{"compound": "one Fe atom adsorbed on Si(111) with each topmost Si atom capped by a single H", "method": "DFT-PBEsol", "remark": "the same calculation in r2SCAN+rVV10 missed its lab check on barriers; the adatom is metastable, as it's lower once it enters or rearranges the surface; it lies within the top layers, so is no ordinary adatom", "adatom migration barrier for hopping in the most favorable direction [eV]": 0.951}
{"compound": "isolated Cu adatom on Ru(0001) whose top layer contains Zn at a fraction of 1/4", "method": "RPBE", "remark": "not checked against measurements; the added element's arrangement is assumed", "adatom migration barrier for hopping in the most favorable direction [eV]": 0.326}
{"compound": "single Ru adatom on 3% biaxially tensile-strained Rh(111)", "method": "RPBE", "remark": "not checked against measurements; functionals disagree on its spin", "adatom migration barrier for hopping in the most favorable direction [eV]": 0.349}
{"compound": "a single Ir adatom on Cu(100) under 3% of biaxial compression", "method": "RPBE", "remark": "not checked against measurements", "adatom migration barrier for hopping in the most favorable direction [eV]": 1.004, "exchange diffusion barrier with a surface atom [eV]": 0.701}